Calculated properties

CoPtGeSi in Pmc21, (010) surface, 12.1 Å film by r2SCAN → density of states within about 0.2 eV of the Fermi energy 0.321 states/eV per atom
rhombohedral ordered MnS0.5Te0.5 in R3m, No. 160 by PBE → density of states within about 0.2 eV of the Fermi energy 0.533 states/eV per atom, ⟨v_F⟩ 1.783 10⁵ m/s, spin polarization near the Fermi level -48.77 %, max. atomic spin moment m_s 4.346 Bohr magnetons
B1 scandium phosphide(001) surface, 15.9 Å film by r2SCAN → density of states within about 0.2 eV of the Fermi energy 0.085 states/eV per atom
hexagonal lutetium(10-10) surface in P6_3/mmc, No. 194, 9.1 Å film by PBE → density of states within about 0.2 eV of the Fermi energy 1.717 states/eV per atom